{"formula": "Al(CH3CH(CH2)CH3)Cl on the Al-terminated Al3Ta(110) surface", "xc": "rev-vdW-DF2", "shortest bond from adsorbate Al to surface Ta [Å]": 2.69, "shortest bond from adsorbate Al to surface Al [Å]": 2.85, "shortest bond from adsorbate Cl to surface Al [Å]": 2.43, "Al-C bond length within the adsorbate [Å]": 1.99, "longest C-C bond length within the adsorbate [Å]": 1.54, "Al-Cl bond length within the adsorbate [Å]": 2.34}